Calculated properties

According to r2SCAN, an O atom (bonded to 2 In, 1 Ga and 1 Zn; 3.88 Å from the defect) at interstitial H (charge -1; as H on metal; nearest metals Zn at 1.6 Å, Zn at 1.7 Å, Ga at 2.7 Å, Zn at 3.1 Å and In at 3.1 Å) in low-density a-InGaZnO4 (ρ = 5.24 g/cm³) (remark: such values missed their lab check; a learned potential made the glass; usually not the lowest form at this charge; the sign means little, as η is near 1) has an electric quadrupole coupling constant C_Q of the O-17 nucleus of -2.81 MHz and an electric field gradient asymmetry parameter of 0.90.